Hf₄GeC₂Bi (11-20) surface (P-6m2), 5.0 Å thick by hybrid DFT (HSE06) (remark: doubtful: it includes the strain energy of another functional's geometry) -> surface energy 1.97 J/m2
chalcopyrite-type ZGP, Te_Ge, substitution level 1/8 by DFT (PBEsol) -> calculated gap between filled and empty levels 0.000 eV
Y3PdCu2 (P4/mmm) by r2SCAN+SOC -> energy of formation -0.46 eV/atom
YRh₆Si₄ (P-6m2), Pd_Rh (4-fold site), substitution level 1/18 by hybrid DFT (HSE06) -> substitution energy 0.25 eV
Sc₂Ni₂Zn (010) surface (Immm), 7.7 Å thick by hybrid DFT (HSE06) -> work function 3.40 eV
TiFePd4 (Cmmm), neutral Ti vacancy, 36-atom cell, from the pure elements by hybrid DFT (HSE06) (remark: doubtful: it includes the strain energy of another functional's geometry) -> defect formation energy 2.92 eV
PtCo₂NiIrAl₅ (Cm) by DFT (r2SCAN) -> density of states within about 0.4 eV of the Fermi level 0.272 states/eV per atom, spin polarisation near the Fermi level 20.11 %, largest spin moment on one atom 1.303 μB
K₃Cu₂O₄ (Cmcm), Hᵢ⁰, simulation box of 36 atoms by DFT (PBEsol) -> density of states within about 0.4 eV of the Fermi level 0.292 states/eV per atom, spin polarisation near the Fermi level 36.95 %, net spin moment of the cell 2.951 μB, largest spin moment on one atom 0.311 μB
MgZr₆Sn (P-6m2) by PET-OMat-S (machine-learned potential) -> volume 22.5 Å³/atom
LaCu₂Zn₂ (I4/mmm), Mn_Cu, substitution level 1/10 by DFT (PBEsol) -> density of states within about 0.4 eV of the Fermi level 0.682 states/eV per atom, spin polarisation near the Fermi level -8.11 %, net spin moment of the cell 2.217 μB, largest spin moment on one atom 2.831 μB
Sc₄In₂AlN₇ (C2/m), Va_N⁰ (next to 2 Al, 2 In and 2 Sc), 42-atom supercell, referenced to the pure elements by DFT (PBEsol) -> defect formation energy 2.36 eV
tin sesquiselenide (Sn₂Se₃) (Pnma), (010)-oriented surface, 4.0 Å thick by DFT (r2SCAN) -> calculated smallest direct gap 2.280 eV
SrHfPt (P4/nmm), Zr_Hf, substitution level 1/8 by hybrid DFT (HSE06) -> density of states within about 0.4 eV of the Fermi level 0.724 states/eV per atom
Sr₂NiSbO₆ (Fm-3m) by optB88-vdW -> calculated band gap 0.00 eV
PdNi₂InSb (P3m1), In_Pd⁰, simulation box of 30 atoms by HSE12s -> density of states within about 0.4 eV of the Fermi level 0.372 states/eV per atom
dicesium uranium hexabromide (Cs₂UBr₆) (Fm-3m), (111)-oriented surface, 19.1 Å thick by DFT (PBEsol) (remark: doubtful: the run may have ended in a false, metastable or unconverged electronic or spin state) -> work function 4.06 eV
Ga₆Te₅Se (Cm), 2D slab, layer count 2 by r2SCAN+D3(BJ) -> cleavage energy 0.28 J/m2
La₂AgSi₃ (P-6m2) by DFT (PBEsol) -> elastic constant C33 120.2 GPa, elastic constant C44 59.46 GPa, Poisson's ratio (Hill average) 0.302, longitudinal speed of sound in a polycrystal 4.839 km/s, transverse speed of sound in a polycrystal 2.579 km/s, elastic Debye temperature 306.4 K
trirutile Ta₂VO₆, Bi_V, substitution level 1/4 by DFT (r2SCAN) (remark: not the ground state) -> lattice constant a 4.818 Å, lattice constant c 9.286 Å, mean distance from the doped site to its 6 nearest neighbours 2.284 Å, change in volume per atom 3.886 %
La3Y3ScSe8 (R-3m), neutral Y vacancy, 30-atom cell by HSEsol -> density of states within about 0.4 eV of the Fermi level 0.321 states/eV per atom
PbO (Pnma), sheet, 1 layer by rev-vdW-DF2 -> mean electron mass 0.32 m_e
Sr₃YZn₄ (110) surface (P4/mmm), 7.9 Å thick by PET-MAD-S 1.6 (machine-learned potential) -> surface energy 0.68 J/m2
hafnium germanate (HfGeO₄) (P4/nbm), (100)-oriented surface, 10.2 Å thick by hybrid DFT (HSE06) -> calculated smallest direct gap 5.483 eV
ScInGaN₃ (C2/m), Sn_Ga (site 1 of 2), substitution level 1/4 by DFT (PBEsol) -> substitution energy 1.62 eV
In₃Ga₅P₈ (Fmm2) by DFT (r2SCAN) -> energy of formation -0.44 eV/atom
V₃Mo₄ (I4/mmm) by DFT (PBEsol) -> elastic constant C33 433.7 GPa, elastic constant C44 63.48 GPa, Poisson's ratio (Hill average) 0.340, longitudinal speed of sound in a polycrystal 6.403 km/s, transverse speed of sound in a polycrystal 3.153 km/s, elastic Debye temperature 435.3 K
NaSrBi (P-62m) by WC (remark: doubtful: the gap is so narrow that the bands may be inverted) -> mean electron mass 0.04 m_e
SrCaNCl (R3m), (11-20) surface, 3.7 Å film by hybrid DFT (HSE06) -> calculated smallest direct gap 1.672 eV
Mn₂Cr₃GaS₈ (R-3m) by DFT (PBEsol) -> lattice constant a 6.985 Å, lattice constant c 17.36 Å
Mg₆ZnGa (P4/mmm) by DFT (PBEsol) -> density of states within about 0.4 eV of the Fermi level 0.381 states/eV per atom
L13 Pt₃Cu by DFT (r2SCAN) -> density of states within about 0.4 eV of the Fermi level 0.889 states/eV per atom
Cs₄CrTe₄ (I-42m) by DFT (PBEsol) -> net moment 0.22 μB/atom